Simulation summary

Calculations on ZrCrAlC in P-6m2 with MACE-MPA-0 (machine-learned potential) yield a volume of 13.8 Å3/atom.
With r²SCAN, we obtain for Ca2Pd6As3 in P-62m a volume of 18.5 Å3/atom.
With r²SCAN, we obtain for Zn3S2Se in P3m1 a volume of 20.6 Å3/atom.
Calculations on CuAl2AsSe2 in I-4m2 with PBEsol yield a volume of 21.8 Å3/atom.
Calculations on Zn4SnPbGe2As8 in C2 with PET-MAD-S 1.6+D3(BJ) (machine-learned potential) yield a volume of 23.8 Å3/atom.
With PBEsol, we obtain for MnRhNiAl in F-43m a volume of 12.6 Å3/atom.
Calculations on MnFeCo4Ni4 in Pmm2 with SevenNet-0 (machine-learned potential) yield a volume of 10.8 Å3/atom.
Calculations on InAlPSb in Cc with HSE06 yield a volume of 27.0 Å3/atom.
With PET-MAD-S 1.6+D3(BJ) (machine-learned potential), we obtain for K2PbSnAs2 in P3m1 a volume of 31.2 Å3/atom.
With r²SCAN, we obtain for RbAgInCl6 in C2 a volume of 31.3 Å3/atom.
With PET-OMat-S (machine-learned potential), we obtain for ScCoNiGe2 in I-4m2 a volume of 15.0 Å3/atom.
Calculations on Pd2Co2Ni2Si3 in Amm2 with r²SCAN (remark: doubtful: a missing or small moment may come from starting with too little spin, or none) yield a volume of 11.9 Å3/atom.
Calculations on Nb2MoW5 in Immm with PBEsol yield a volume of 16.0 Å3/atom.
With HSE06, we obtain for Ru2Ni2Cu in P-3m1 a volume of 12.1 Å3/atom.
With PBEsol, we obtain for Pd3CuGa2 in P4/mmm a volume of 13.8 Å3/atom.
Calculations on CuZnGaS3 in Cm with PBEsol yield a volume of 18.6 Å3/atom.